Simulation summary

Crystal, Space group, Functional, Remark, RPBE electric double-layer capacitance [μF/cm²], Potential of zero charge (RPBE) [V]
Pd2AgAu, "R3m, rhombohedral", RPBE, on (0001), 15.2, -0.06